First-principles data

## Zn5SSe2Te2 in Imm2, No. 44, uniaxial strain ∥ [100]: -2.4%
LDA results
CBM effective mass: 0.08 m_0

## MgCdSnGeO6 in R3, -3% biaxial strain in the (0001) plane
optB88-vdW results
CBM effective mass: 0.25 m_0

## La5YO9 in R3, No. 146, (0001) biaxial strain, ε = +2.4%
PBEsol results
CBM effective mass: 1.17 m_0

## HfZrSi2S8 in I-4m2, No. 119
PBE results
CBM effective mass: 0.36 m_0

## Li4TiCO6 in C2
PBEsol results
remark: doubtful
CBM effective mass: 7.14 m_0

## CuInW2O8 in P2, No. 3
PBEsol results
remark: doubtful
CBM effective mass: 1.99 m_0

## K4SnO4 in P-1, No. 2, (001) biaxial strain, ε = -1.5%
PBEsol results
CBM effective mass: 0.46 m_0

## Ge3N4 in I-43d, No. 220, (111) biaxial strain, ε = -1.5%
PBEsol results
CBM effective mass: 0.23 m_0

## ScGa3O6 in Cm, No. 8
TPSS results
CBM effective mass: 0.29 m_0

## SrV2O6 in Fm-3m
r2SCAN results
remark: doubtful: the gap is so narrow that the bands may be inverted
CBM effective mass: 0.31 m_0

## Ga4Al2P3As3 in P3m1, No. 156, uniaxial strain ∥ [11-20]: -0.5%
r²SCAN+D3(BJ) results
remark: doubtful
CBM effective mass: 0.15 m_0

## Zn2GeSiN4 in P21, +6.75% shear strain between [001] and [010]
r2SCAN results
CBM effective mass: 0.27 m_0

## Pb2ZrTiO6 in P4/mmm, No. 123, initial space group P4/mmm
PBE results
remark: doubtful
CBM effective mass: 0.28 m_0

## SnSiO4 in Cc, No. 9
r2SCAN results
CBM effective mass: 0.53 m_0

## double perovskite Sr2AlSbO6
PBEsol results
CBM effective mass: 0.30 m_0

## SnSi6C7 in R3m, No. 160
GFN1-xTB (tight binding) results
CBM effective mass: 0.75 m_0